Calculated properties

Crystal & Symmetry & Method & Remark & Mixing enthalpy with respect to C2/c Ca$_2$NbN$_3$ and C2/c Mg$_2$NbN$_3$ [meV atom⁻¹] \\
\hline
CaMgNbN3 & C2 & WC & doubtful: it includes the strain energy of another functional's geometry & 59.49 \\